{"compound": "hexagonal PtSn", "system": "at p = 6 GPa", "method": "GGA-PBEsol", "θ_D from the mean sound velocity [K]": 239.3}
{"compound": "Ta2NbCN2", "space_group": "Amm2, no. 38", "method": "GGA-PBEsol", "compression modulus [GPa]": 310}
{"compound": "L12 Pd3Sn", "system": "at the lattice parameters of Pd3Pb", "method": "PET-OMAD-S (machine-learned potential)", "longitudinal wave speed c_L in a polycrystal [km/s]": 4.124, "transverse sound velocity v_t of the polycrystalline aggregate [km/s]": 2.109, "θ_D from the mean sound velocity [K]": 276.4}
{"compound": "MgO", "space_group": "Fm-3m", "system": "+4.5% shear strain between [110] and [001]", "method": "MACE-MPA-0 (machine-learned potential)", "E_strain [meV per atom]": 8.287, "τ_shear [GPa]": 6.130}